compound & symmetry & method & surface energy [J/m²] \\
\hline
(110)-oriented Pd$_2$Cu$_3$Hg$_2$ surface & I4mm, no. 107 & DFT (r2SCAN) & 1.07 \\